Calculated properties

Crystal  System  Theory  Calculated bandgap energy [eV]
YZnSn2  film, in (100) orientation,, about 9 Å thick  HISS  0.00